Computed values

rev-vdW-DF2 gives Te on S's site in free-standing monolayer 2H-MoS2 a ground-state charge for electron chemical potential at midgap of 0.00 e.
HSE06 gives 4% biaxially tensile-strained free-standing ML 2H-WSe₂ containing one Nb_W defect a ground-state charge for electron chemical potential at midgap of -1 e, a stable charge state, max. of 0.00 e and a most negative stable charge state of -1 e.
rev-vdW-DF2 gives an adatom of S on free-standing monolayer WS2 (2H) under 2% biaxial compression a ground-state charge for electron chemical potential at midgap of 0.00 e.
HSE06 gives substitutional defect Ti_Mo in an unsupported 2H-MoSe₂ sheet one monolayer thick a ground-state charge for electron chemical potential at midgap of -1 e, a stable charge state, max. of 0.00 e and a most negative stable charge state of -2 e.
dielectric-dependent range-separated hybrid r2SCAN gives Pd on Pt's site in free-standing monolayer 1T-PtS2 a ground-state charge for electron chemical potential at midgap of 0.00 e, a stable charge state, max. of 0.00 e and a most negative stable charge state of -1 e.
dielectric-dependent range-separated hybrid r2SCAN predicts that the O adatom defect in free-standing monolayer MoTe₂ (2H phase) (remark: a charge is only barely stable) has a ground-state charge for electron chemical potential at midgap of 0.00 e, a stable charge state, max. of 0.00 e and a most negative stable charge state of -1 e.